First-principles data

When Rb3TmNb2O8 [P-3m1, trigonal] is calculated with r²SCAN, the distance to the next valence band is 0.00 eV.